Computed values

r2SCAN+rVV10 predicts that SnTe2 [Pa-3, cubic] (input geometry: Pbca) has a density of 5.791 g/cm³, a mean distance to the nearest neighbour of 2.911 Å, a lattice constant a of 7.541 Å and a shortest distance from Sn to another atom of 3.178 Å.
r2SCAN predicts that HfPt7 [Fm-3m, cubic] has a density of 20.39 g/cm³, a mean distance to the nearest neighbour of 2.812 Å, a lattice constant a of 7.953 Å and a mean distance from the Hf site to its 12 nearest neighbours of 2.812 Å.
r2SCAN predicts that Pb4P5N3 [R3, rhombohedral] has a density of 6.535 g/cm³, a mean distance to the nearest neighbour of 2.009 Å, a lattice constant a of 9.792 Å, a lattice constant c of 9.415 Å and a mean distance from the Pb site to its 6 nearest neighbours of 2.906 Å.
HSE06 predicts that SrAg2Te2 [C2/c, monoclinic] has a density of 5.844 g/cm³, a mean distance to the nearest neighbour of 2.866 Å, a lattice constant a of 5.090 Å, a lattice constant b of 17.86 Å, a lattice constant c of 6.995 Å and a β of the conventional cell of 93.58 °.
r2SCAN predicts that MnCoAl4O8 [F-43m, cubic] (remark: not the ground state) has a density of 4.300 g/cm³, a mean distance to the nearest neighbour of 1.926 Å, a lattice constant a of 8.145 Å and a mean distance from the Mn site to its 4 nearest neighbours of 1.991 Å.
r2SCAN+rVV10 predicts that C5FeTe5 [C2/c] has a density of 4.132 g/cm³, a mean distance to the nearest neighbour of 1.831 Å, a lattice constant a of 13.81 Å, a lattice constant b of 7.986 Å, a lattice constant c of 12.38 Å and a β of the conventional cell of 117.4 °.
PBEsol gives YGaSn [P6/mmm, hexagonal] a density of 6.695 g/cm³, a mean distance to the nearest neighbour of 2.945 Å, a lattice constant a of 4.837 Å, a lattice constant c of 6.789 Å and a mean distance from the Y site to its 14 nearest neighbours of 3.286 Å.
r2SCAN+rVV10 gives VNiCl4I2 [C2/m, monoclinic] a density of 3.929 g/cm³, a mean distance to the nearest neighbour of 2.433 Å, a lattice constant a of 6.647 Å, a lattice constant b of 10.83 Å, a lattice constant c of 5.948 Å and a β of the conventional cell of 94.09 °.
r2SCAN predicts that Zr2BC [Cmcm, orthorhombic] has a density of 6.311 g/cm³, a mean distance to the nearest neighbour of 2.186 Å, a lattice constant a of 3.429 Å, a lattice constant b of 19.28 Å, a lattice constant c of 3.268 Å and a mean distance from the C site to its 6 nearest neighbours of 2.342 Å.
HSE06 predicts that RbNa2P [Pmmn] has a density of 2.251 g/cm³, a mean distance to the nearest neighbour of 3.095 Å, a lattice constant a of 4.957 Å, a lattice constant b of 6.685 Å, a lattice constant c of 7.230 Å and a mean distance from the Rb site to its 16 nearest neighbours of 3.937 Å.
rev-vdW-DF2 predicts that HfZrV2S4Se4 [C2/m, monoclinic] has a density of 5.379 g/cm³, a mean distance to the nearest neighbour of 2.484 Å, a lattice constant a of 24.04 Å, a lattice constant b of 3.495 Å, a lattice constant c of 6.197 Å and a β of the conventional cell of 104.7 °.
r2SCAN gives Sr4In2Cu6Sn3Ge5 [Fmm2, orthorhombic] a density of 6.612 g/cm³, a mean distance to the nearest neighbour of 2.709 Å, a lattice constant a of 8.634 Å, a lattice constant b of 8.718 Å, a lattice constant c of 22.43 Å and a mean distance from the Cu site to its first shell of neighbours of 2.670 Å.
r2SCAN+rVV10 gives SiSe [F-43m] a density of 3.177 g/cm³, a mean distance to the nearest neighbour of 2.629 Å, a lattice constant a of 6.071 Å and a shortest distance from Si to another atom of 2.629 Å.
r2SCAN predicts that Nb5Mo [Cmmm, orthorhombic] has a density of 8.844 g/cm³, a mean distance to the nearest neighbour of 2.806 Å, a lattice constant a of 4.622 Å, a lattice constant b of 13.93 Å, a lattice constant c of 3.270 Å and a mean distance from the Mo site to its 8 nearest neighbours of 2.806 Å.
PBEsol gives UPb [Pm-3m, cubic] a density of 14.00 g/cm³, a mean distance to the nearest neighbour of 3.249 Å, a lattice constant a of 3.752 Å and a mean distance from the Pb site to its 8 nearest neighbours of 3.249 Å. In the lab, UPb (tetragonal, related to α-ThSi2, I41/amd) shows a density of 13.27 g/cm³ (X-ray density, X-ray powder diffraction).
PBEsol predicts that CoPd7Pt [Imm2, orthorhombic] ((001)-layered antiferromagnetic order) has a density of 12.97 g/cm³ and a mean distance to the nearest neighbour of 2.678 Å.
HSE06 gives Cd4HgSe5 [I-4] a density of 5.956 g/cm³, a mean distance to the nearest neighbour of 2.662 Å, a lattice constant a of 9.733 Å, a lattice constant c of 6.152 Å and a mean distance from the Hg site to its 4 nearest neighbours of 2.677 Å.
r2SCAN predicts that In4Sn4SbP3 [P-43m] has a density of 5.589 g/cm³, a mean distance to the nearest neighbour of 2.978 Å, a lattice constant a of 6.989 Å and a mean distance from the P site to its 4 nearest neighbours of 2.979 Å.
PBEsol gives Hf3Mn2Co2 [C2/m, monoclinic] a density of 11.42 g/cm³, a mean distance to the nearest neighbour of 2.495 Å, a lattice constant a of 10.98 Å, a lattice constant b of 2.992 Å, a lattice constant c of 7.324 Å and a β of the conventional cell of 112.6 °.
r2SCAN gives Ta2Ru4NiPt [P4/mmm, tetragonal] a density of 14.81 g/cm³, a mean distance to the nearest neighbour of 2.691 Å, a lattice constant a of 3.887 Å, a lattice constant c of 7.566 Å and a mean distance from the Pt site to its 12 nearest neighbours of 2.751 Å.
r2SCAN+D3(BJ) predicts that Nb3PtS8 [P-3m1, trigonal] has a density of 5.231 g/cm³, a mean distance to the nearest neighbour of 2.451 Å, a lattice constant a of 3.415 Å, a lattice constant c of 22.96 Å and a mean distance from the Nb site to its 6 nearest neighbours of 2.480 Å.
r2SCAN predicts that TaMoPt4 [Pmmm, orthorhombic] has a density of 18.89 g/cm³, a mean distance to the nearest neighbour of 2.764 Å, a lattice constant a of 2.792 Å, a lattice constant b of 3.954 Å, a lattice constant c of 8.419 Å and a mean distance from the Ta site to its 12 nearest neighbours of 2.803 Å.
r2SCAN+D3(BJ) predicts that V5S2 [I4/mmm, tetragonal] has a density of 5.504 g/cm³, a mean distance to the nearest neighbour of 2.423 Å, a lattice constant a of 3.045 Å, a lattice constant c of 20.75 Å and a mean distance from the S site to its 5 nearest neighbours of 2.379 Å.
rVV10 gives C6H6FNO [P21] a density of 1.384 g/cm³, a mean distance to the nearest neighbour of 1.153 Å, a lattice constant a of 3.956 Å, a lattice constant b of 7.582 Å, a lattice constant c of 10.29 Å and a β of the conventional cell of 98.90 °.